Simulation summary

crystal	symmetry	theory	G-modulus [GPa]	Young's modulus [GPa]
Mg4MnO5	R-3m	r²SCAN+U	116	282
orthorhombic NaMgBr₂Cl	Pnma	r²SCAN	16	42
orthorhombic IrPS	Pca2₁	r²SCAN	137	335
D03 Fe₃Ni	-	r²SCAN	92	238